Compound  Case  Theory  Remark  Zn 2p3/2 BE (vs. E_vac of the adsorbate-free surface, one-point calibration to experiment) [eV]
hydroxylated wurtzite ZnO(0001), with 5.6 bridging OH per nm²  surface Zn atom (bonded to 4 O; 1.3 Å below the adsorbate-free surface's top heavy atom; one of 2 alike) beside the adsorbed product of the step O-ZnEt* + O3 → O-Zn(OOOEt)* (earlier: ZnEt2 binds at O-H and loses Et as C2H6), coverage 0.92 per nm²  PBEsol ΔSCF on r2SCAN+rVV10 geometries  its lab check passed, but had no case like this; the slab has an unscreened polarization field; the slab's own field lowers the top's lines by roughly 0.2 eV against the substrate's; its calibration, in a metal, may not carry over; the product may have lower forms  1024.37
bare, unpassivated amorphous InGaZnO4  surface Zn atom (bonded to 3 O, and to Cl of the adsorbate; 1.7 Å below the adsorbate-free surface's top heavy atom) beside intact adsorbed HfCl4, coverage 0.86 × 10¹⁴ cm⁻²  HSE06 ΔSCF on r2SCAN+rVV10 geometries  its lab check passed, but had no case like this; one small patch, and a learned potential made the glass; its calibration, in a metal, may not carry over  1027.90